Computed values

[GGA-PBEsol] Pb3S2Cl2 (space group C2/m): average high-frequency dielectric constant = 7.094, directionally averaged long-wavelength refractive index = 2.663
[r2SCAN meta-GGA] KCaBi (space group P4/nmm): average high-frequency dielectric constant = 6.172, directionally averaged long-wavelength refractive index = 2.484
[AM05] TlMgInI2Br4 (space group C2): average high-frequency dielectric constant = 4.194, directionally averaged long-wavelength refractive index = 2.048
[GGA-PBEsol] Ca2SnTe3 (space group Immm), [010] axis strained by +2%, remaining dimensions unchanged (remark: doubtful): average high-frequency dielectric constant = 11.97, directionally averaged long-wavelength refractive index = 3.460
[SG4] Ac4N2O2BrCl (space group Cm): average high-frequency dielectric constant = 5.058, directionally averaged long-wavelength refractive index = 2.249
[GGA-PBEsol] ZnY4Se7 (space group Cm) (remark: doubtful): average high-frequency dielectric constant = 9.567, directionally averaged long-wavelength refractive index = 3.093
[r2SCAN meta-GGA] MgIn2SeS3 (space group P1): average high-frequency dielectric constant = 5.093, directionally averaged long-wavelength refractive index = 2.257
[r²SCAN+D3(BJ)-ATM] Zn2SnGe2O8 (space group C2/m): average high-frequency dielectric constant = 3.845, directionally averaged long-wavelength refractive index = 1.961